DFT results

* monoclinic (P21/c) HfO2 with Nb on 12.5% of the cation sites and N on 6.25% of the anion sites, stress-free, one quasi-random Hf28Nb4O60N4 cell: r2SCAN+rVV10 average dynamical charge of Nb, Born (transverse) 6.00 e, average dynamical charge of Hf, Born (transverse) 5.22 e, average dynamical charge of O, Born (transverse) -2.63 e, average dynamical charge of N, Born (transverse) -3.15 e